non-crystalline InGaZnO4, reaction Ga-O + HCl → Ga-Cl + H-O of one molecule with one Ga-O bond, lowest found in a search over such bonds by r²SCAN on r²SCAN+rVV10 geometries (remark: the same calculation in r2SCAN+rVV10 missed its lab check on reaction energies; a learned potential made the glass; the search is unsure in glasses with a metal; includes a lasting rearrangement of the glass) -> ΔE_rxn (vs. free molecule + empty glass, negative = favourable) -0.63 eV